First-principles data

crystal & symmetry & system & theory & remark & result & experiment \\
\hline
InGa4AlN6 & Cm & +1% biaxial strain in the (010) plane & HSE06@PBE & - & calculated direct band gap 2.614 eV & - \\
LiRuIn2 & Fm-3m & - & PET-MAD-S 1.6 (machine-learned potential) & - & B$_0$ 103 GPa & - \\
AlAsB$_2$P$_2$ & Imm2, orthorhombic & -3% uniaxial strain along [010] & GGA-PBEsol & - & cell length a 3.418 Å; unit-cell edge length b 3.334 Å; lattice constant c 15.37 Å; crystal density 3.516 g/cm^3; mean nearest-neighbor separation 2.066 Å; minimum first-shell distance around P 2.002 Å & - \\
rocksalt scandium arsenide & - & +2% biaxial strain in the (001) plane & LDA & - & density of states within about 0.2 eV of the Fermi energy 0.139 states/eV per atom; ΔE vs. the undeformed cell 11.17 meV per atom; ⟨σ$_∥$⟩ (tension positive) 4.530 GPa & - \\
LaIn$_2$Bi$_2$As (lanthanum indium bismuth arsenide) & P$\bar{6}$m2, hexagonal & at 1 GPa & GGA-PBEsol & doubtful & density of states within about 0.2 eV of the Fermi energy 0.141 states/eV per atom & - \\
WMoN2 & P3m1 & +4.5% shear strain between [1-100] and [11-20] & GGA-PBEsol & - & density of states within about 0.4 eV of the Fermi energy 0.382 states/eV per atom; ΔE vs. the undeformed cell 13.31 meV per atom; σ$_{shear}$ 9.506 GPa & - \\
gold & - & at 2.5 GPa & RPBE & - & density of states within about 0.2 eV of the Fermi energy 0.285 states/eV per atom; mean magnitude of the group velocity on the Fermi surface 13.69 10⁵ m/s & - \\
CdZrSb2 & R3m & - & r2SCAN+rVV10 & doubtful: it includes the strain energy of another functional's geometry & formation energy from the elements -0.09 eV per atom & - \\
intermetallic AuAg$_3$In & R3m, rhombohedral & +3% biaxial strain in the (0001) plane, other dimensions held & LDA & - & density of states within about 0.2 eV of the Fermi energy 0.302 states/eV per atom & - \\
ZrWC$_2$ (zirconium tungsten carbide) & Pmm2, orthorhombic & - & PET-MAD-S 1.6 (machine-learned potential) & - & lowest optical phonon frequency at Γ (imaginary shown as negative) 132.5 1/cm & - \\
kesterite Cu$_2$GeTe$_4$Zn & - & +0.8% biaxial strain in the (001) plane & HSE06 & - & calculated energy band gap 0.48 eV & - \\
AlAs$_6$B$_5$ & Amm2, orthorhombic & at 2 GPa & PBE+D3(BJ) & - & maximum first-shell bond length around arsenic 2.030 Å; volume change -6.275 % & - \\
CaFNSr & R3m, rhombohedral & +1% biaxial strain in the (0001) plane, other dimensions held & GGA-PBEsol & - & calculated energy band gap 1.74 eV & - \\
intermetallic MgPb & C2/m, monoclinic & - & EAM (force field) & - & volume 25.9 Å3/atom & - \\
ZrTiCrN3 & P3m1 & - & MACE-MPA-0 (machine-learned potential) & not the ground state & elastic constant C$_{44}$ 130.2 GPa & - \\
BaHI & P4/nmm & - & LDA & - & cell length a 4.625 Å; lattice constant c 7.395 Å; crystal density 5.569 g/cm^3; mean nearest-neighbor separation 2.901 Å; minimum first-shell distance around H 2.645 Å; maximum first-shell bond length around hydrogen 2.645 Å & a = 4.83 Å (tP6), density 4.8 g/cm³ (PbClF type, 298 K) \\